Computed values

1. orthorhombic CsRbLi4BiSb (space group Pmm2): HSE06 mixing enthalpy with respect to Pmm2 CsRbLi4Sb2 and Pmm2 CsRbLi4Bi2 0.262 meV per atom, hole effective mass (harmonic mean over directions) 0.311 mₑ